Calculated properties

Within LAK on r2SCAN geometries, an O atom (bonded to 3 Ga; 2.55 Å from the defect) (the higher in coupling of 2 such) at an O vacancy holding one H (charge -1; as H on metal; the missing O was bonded to 3 Ga; nearest metals Ga at 1.6 Å, Ga at 1.9 Å, Ga at 2.4 Å, Ga at 3.2 Å and Ga at 3.5 Å) in non-crystalline Ga<sub>2</sub>O<sub>3</sub> (remark: such values missed their lab check; a learned potential made the glass; metals trap two of the electrons, and in HSE06 such forms are almost never as stable as charge +1) is found to have a ¹⁷O C_Q of 5.78 MHz. Within r2SCAN, a Ga atom (bonded to 5 O; to 4 O without the defect; 2.46 Å from the defect) at an O vacancy holding two H (charge +2; as one H on metal and a hydroxyl; the missing O was bonded to 1 In and 3 Zn; nearest metals In at 2.0 Å, Zn at 2.1 Å, Zn at 2.3 Å, Zn at 2.8 Å and Zn at 3.1 Å) in amorphous oxide with a metal composition of In:Ga:Zn = 3:1:1 (remark: such values missed their lab check; a learned potential made the glass) is found to have a quadrupole interaction constant C_Q of the ⁷¹Ga nucleus of -14.2 MHz and an EFG asymmetry parameter η of 0.39. Within LDA, polar Pca2₁ Hf<sub>0.5</sub>Zr<sub>0.5</sub>O<sub>2</sub> containing Mg on 3.12% of cation sites together with compensating O-site vacancies on 1.56% of O sites (polar-phase (001) in-plane lattice, ε<sub>∥</sub> = 0%, this phase in its lowest-energy epitaxial orientation, single quasirandom Zr<sub>16</sub>Hf<sub>15</sub>MgO<sub>63</sub> supercell) (remark: not checked against measurements) is found to have a min(a<sub>pc</sub>, b<sub>pc</sub>, c<sub>pc</sub>) of 4.996 angstrom, an intermediate-length cell edge in the pseudocubic setting of 5.026 angstrom and a largest pseudocubic lattice parameter of 5.188 angstrom. Within ωB97M-V//ωB97X-D3(BJ), gaseous CF3NF2 (name: pentafluoromethylamine) (remark: not checked against measurements) is found to have an adiabatic electron affinity (anion strongly elongated) of 1.65 eV.